Calculated properties

Compound	Space group	Case	Functional	Mass per unit volume [g/cm3]	Mean NN distance [angstrom]	Lattice parameter a [angstrom]	Length of lattice vector c [angstrom]	Average bond length from Nb to its 6 closest atoms [angstrom]	Average bond length from Hf to its 6 closest atoms [angstrom]
HfNbN₂	P-6m2, no. 187	superlattice period 1 + 1	r2SCAN meta-GGA	11.19	2.226	3.039	5.555	2.215	2.261